one-shot HSE06 on r²SCAN+rVV10 orbitals and geometries predicts that a free-standing β-Ga2O3 (100) slab (C2/m phase) with 6 cation layers (indexed on a 12.2 × 3.0 × 5.8 Å cell, 2×1 cell, bare, doped with 1 Sn for Ga and 1 N for O per 35 Å² cell, dopants in the outermost cation layer) (remark: not checked against measurements) has a solution energy (taking up rutile SnO2 and NH3 and giving off β-Ga2O3 and H2O) of 1.793 eV per Sn.